Task: estimate the HSE result for the Pt(Rh) defect in Hf3Rh2In3 (space group P-62m, hexagonal) (substitution level 1/6) (remark: doubtful).
Answer: density of states within about 0.4 eV of the Fermi level 0.365 states/eV per atom

Task: estimate the HSE result for a ZrTi2V2N5(110) slab (space group I4/mmm, tetragonal) (slab thickness = 8.5 Å) (remark: doubtful: it includes the strain energy of another functional's geometry).
Answer: surface energy 1.1 J/m²

Task: estimate the GGA-PBEsol result for Cd5Pb3S2Se2Te4 (space group Fmmm, orthorhombic).
Answer: volume 27 Å³ per atom

Q: What does vdW-DF3-opt1 give for Pt4ZnCd2Al (space group Fmm2)?
A: The density of states within about 0.4 eV of the Fermi level is 0.250 states/eV per atom.

Task: estimate the MS1 result for a sheet of C3N2H4I (space group C2/m) (2 layers).
Answer: electron affinity 2.7 eV

Task: estimate the r2SCAN+D3(BJ) result for an atomically thin sheet of HfTiSnS6 (space group Cm, monoclinic) (number of layers: 1).
Answer: cleavage energy 0.3 J/m²

Task: estimate the r²SCAN result for a MoRu2Co(11-20) slab (space group P-6m2, hexagonal) (slab thickness = 4.0 Å).
Answer: density of states within about 0.2 eV of the Fermi level 0.729 states/eV per atom, spin polarisation near the Fermi level -19.21 % and largest spin moment on one atom 2.127 μB

Q: What does PET-MAD-S 1.6 (machine-learned potential) give for a BaSr2Ca4(11-20) slab (space group P3m1, trigonal) (slab thickness = 6.0 Å)?
A: The surface energy is 0.5 J/m².

Q: What does vdW-DF3-opt1 give for Cs3RbOBr2 (space group Immm, orthorhombic) (remark: doubtful)?
A: The hole mass (harmonic mean over directions) is 1.007 m_e.

Q: What does MACE-MPA-0 (machine-learned potential) give for a MgZnSi2O6(001) slab (space group C2/c, monoclinic) (slab thickness = 9.9 Å)?
A: The surface energy is 1.2 J/m².

Task: estimate the MS1 result for the (110) surface of ZrPdIn2 (space group Cmcm) (8.1 Å film).
Answer: computed band gap 0.0 eV

Q: What does r2SCAN+D4 give for a LuBiO3(11-20) slab (space group R3c, rhombohedral) (slab thickness = 11.8 Å)?
A: The computed smallest direct gap is 2.939 eV.

Q: What does HSE give for a Mg3Ag3Zn2(100) slab (space group Immm, orthorhombic) (slab thickness = 8.3 Å)?
A: The computed band gap is 0.0 eV.

Task: estimate the rev-vdW-DF2 result for HfMoN2 (space group Pnma, orthorhombic) (remark: doubtful: it includes the strain energy of another functional's geometry).
Answer: energy of formation -1.4 eV per atom

Q: What does SCAN+rVV10 give for a KCrS2(10-10) slab (space group P-3m1, trigonal) (slab thickness = 9.3 Å)?
A: The computed band gap is 1.2 eV.

Q: What does r2SCAN+rVV10 give for the (101) surface of Sr2PdGa10 (space group I4/mmm) (12.9 Å film) (remark: doubtful: it includes the strain energy of another functional's geometry)?
A: The surface energy is 1.1 J/m².

Task: estimate the r²SCAN result for the (110) surface of SrCO3 (space group Ama2) (5.4 Å film).
Answer: surface energy 0.5 J/m²

Task: estimate the GGA-PBEsol result for a neutral Zn vacancy (10-fold site) in SrAg9Zn3 (space group C2/m) (26-atom cell) (remark: doubtful: it relaxed to a cell whose proportions differ from the given one's by over 8%).
Answer: density of states within about 0.4 eV of the Fermi level 0.331 states/eV per atom

Task: estimate the HSE result for a CrPt5(010) slab (space group Cmmm, orthorhombic) (slab thickness = 5.8 Å) (remark: doubtful: it includes the strain energy of another functional's geometry).
Answer: surface energy 1.8 J/m²

Task: estimate the r²SCAN result for the neutral V(Pd) defect (site 3 of 5) in La3TiPd12 (space group P4/mmm, tetragonal) (calculated in a cell of 32 atoms).
Answer: density of states within about 0.4 eV of the Fermi level 0.272 states/eV per atom

Q: What does DFT-LDA give for the neutral V(Co) defect (next to 4 Al, 4 Co, 3 Ni and 1 Pt) in Co4PtNiAl2 (space group C2/m, monoclinic) (calculated in a cell of 32 atoms)?
A: The density of states within about 0.4 eV of the Fermi level is 1.208 states/eV per atom, the spin polarisation near the Fermi level is -41.90 %, the net spin moment of the cell is 18.94 μB and the largest spin moment on one atom is 1.266 μB.

Task: estimate the r2SCAN+SOC result for a MgLaIrGe2(100) slab (space group I-4m2, tetragonal) (slab thickness = 6.2 Å) (remark: doubtful: it includes the strain energy of another functional's geometry).
Answer: surface energy 1.4 J/m²

Q: What does r2SCAN+SOC give for an ordered Si0.5Sn0.5(001) slab (space group I213, cubic) (hydrogen-terminated film, 7.1 Å thick)?
A: The computed smallest direct gap is 0.607 eV.

Task: estimate the HSE03 result for Zr4FeCu3 (space group P4/mmm, tetragonal).
Answer: computed band gap 0.0 eV

Task: estimate the r²SCAN result for the Ru(Ge) defect in stannite Cu2CdGeSe4 (substitution level 1/4).
Answer: net spin moment of the cell 0.000 μB and largest spin moment on one atom 0.000 μB

Task: estimate the rMS-RPBEl result for Au4Ag (space group C2/m) (remark: doubtful: it includes the strain energy of another functional's geometry).
Answer: energy of formation 0.0 eV per atom

Task: estimate the r2SCAN+D3(BJ) result for an atomically thin sheet of SnPtS2Se2 (space group C2/m, monoclinic) (layer count 2).
Answer: ionization potential 5.9 eV

Task: estimate the HSE result for the (010) surface of Sr5Si4 (space group C2/m) (9.6 Å film).
Answer: computed band gap 0.0 eV

Task: estimate the HSE result for the Ru(Ir) defect (site 2 of 3) in La2Ir5B4 (space group Fmmm, orthorhombic) (substitution level 1/15).
Answer: density of states within about 0.4 eV of the Fermi level 0.184 states/eV per atom

Q: What does LDA (VWN) give for an atomically thin sheet of BiGaSnTe (space group R3m, rhombohedral) (number of layers: 1) (remark: doubtful: the gap is so narrow that the bands may be crossed or inverted)?
A: The computed smallest direct gap is 0.137 eV.

Q: What does r2SCAN+rVV10 give for the Ca(Nb) defect in Nb3Al2C (space group P4132, cubic) (substitution level 1/12)?
A: The computed gap between filled and empty levels is 0.000 eV.

Task: estimate the r²SCAN result for the neutral V(B) defect in AlB3N4 (space group P-43m, cubic) (calculated in a cell of 32 atoms).
Answer: computed widest gap near the Fermi level 2.966 eV and computed gap between filled and empty levels 0.201 eV